First-principles data

Cl-passivated Si(111), reaction H2(g) + Cl* → H* + HCl(g) (exchange with a surface group; the two bonds swap partners) at a surface Si atom, 1.15 nm² slab cell / r2SCAN+rVV10 / d_H-Si (new bond, final state) 1.49 Å
amorphous Si$_3$N$_4$ with 4.3×10¹⁴ cm⁻² NH$_2$ and 4.3×10¹⁴ cm⁻² NH, MoO2Br2 adsorbed, lateral cell area: 1.16 nm² / transition-state theory on rev-vdW-DF2//r2SCAN+rVV10 (remark: not checked against measurements; one patch of a glass that a learned potential made; the slab has a lower form) / activation energy for molecular desorption from the Arrhenius equation at 250 °C 1.22 eV / log10 of the molecular desorption rate constant in s⁻¹ at 150 °C 3.5 / log10 of the molecular desorption rate constant in s⁻¹ at 250 °C 6.3 / log10 of the molecular desorption rate constant in s⁻¹ at 350 °C 8.2 / log10 of the molecular desorption rate constant in s⁻¹ at 450 °C 9.5
substrate-free Hf$_{0.5}$Zr$_{0.5}$O$_2$ film with a thickness of 16 cation layers, cut parallel to the (101) plane of the polar Pca21 crystal, c-axis polarization, alternating hafnium and zirconium planes, uncovered surfaces / r2SCAN+rVV10 (remark: not checked against measurements; it may have no barrier to the lower form; only metastable) / eff. coordination no., cation layer 13 from the positive-polarization side 6.4 / eff. coordination no., cation layer 14 from the positive-polarization side 6.4 / eff. coordination no., cation layer 15 from the positive-polarization side 6.1 / eff. coordination no., cation layer 16 from the positive-polarization side 4.8
two-atom system of uncharged Ca and As in free space, lowest-energy state found, classical scattering from the repulsive branch, as a function of c.m. collision energy / scalar-relativistic Hartree-Fock (remark: not checked against measurements) / σ$_m$ at 100 eV 4.03 Å² / σ$_m$ at 300 eV 2.34 Å² / σ$_m$ at 1000 eV 1.13 Å² / σ$_m$ at 3000 eV 0.558 Å²
GaAl7N8 [Cm], Ru on Al's site, an ordered alloy, on the 4b site with 4 N neighbours at a mean 1.89 Å / r2SCAN (remark: this charge state isn't settled) / Q$_{Bader}$(Ru), q = -1 0.74 e
a-SiO$_2$ (1 OH per 6 Si, Si$_{36}$O$_{75}$H$_6$ supercell), one Ar atom, guest in the most stable position of one cell, its centre 3.49 Å from the nearest atom of the empty glass, nearest guest–host pair Ar–O at 3.49 Å / rev-vdW-DF2 on r2SCAN+rVV10 geometries (remark: not checked against measurements; the glass is a bond-switching model) / solution energy (relative to the free gas, negative if bound) -0.26 eV
zinc-blende Ge$_{0.5}$Si$_{0.5}$, point defect $\mathrm{Ga_{Ge}}$, ordered host, 1×10²⁰ defects per cm³ in charge state -1, excluding free-carrier scattering / HSE06 (partly with r2SCAN force constants) + T-matrix and Boltzmann transport (remark: the same calculation in r2SCAN missed its lab check on dopants that give free carriers; the real, disordered material conducts heat much less well) / κ$_L$ (300 K, boundary MFP 20 nm) 10.2 W/mK / κ$_L$ (300 K, boundary MFP 100 nm) 27.2 W/mK / κ$_L$ (300 K, boundary MFP 1000 nm) 64.9 W/mK
amorphous InGaZnO4, O atom (bonded to 2 Ga and 1 Zn; 3.88 Å from the defect) at interstitial H (charge -1; as a hydroxyl; nearest metals In at 2.4 Å, Zn at 2.5 Å, Ga at 2.6 Å, Zn at 2.9 Å and In at 3.0 Å) / HSE06 on r2SCAN geometries (remark: such values missed their lab check; a learned potential made the glass; the structure isn't a minimum in HSE06; it may ionize in a larger cell; metals trap two of the electrons, and in HSE06 such forms are almost never as stable as charge +1) / ¹⁷O quadrupolar coupling constant C_Q 5.50 MHz